r²SCAN predicts that the (10-14) facet of ScHfN2 in R-3m (ScHfN2-terminated, with ScHfN2 beneath) has a Δz of surface N (positive away from the slab center) of 0.01 Å, a Δz of surface Sc (positive away from the slab center) of -0.07 Å and a Δz of surface Hf (positive away from the slab center) of -0.11 Å.